[r2SCAN] Ti2Mo4Sn3C3 (C2/c): number of 3d electrons per titanium atom in filled states = 2.9, Ti 3d-band center vs. E_F (occupied states) = -2.82 eV, number of 4d electrons per molybdenum atom in filled states = 5.2, Mo 4d-band center vs. E_F (occupied states) = -3.34 eV, number of 5s electrons per tin atom in filled states = 1.4, Sn 5s-band center vs. E_F (occupied states) = -8.03 eV
[r2SCAN] DyCuGe (P6₃mc): number of 4p electrons per germanium atom in filled states = 3.4, Ge 4p-band center vs. E_F (occupied states) = -2.91 eV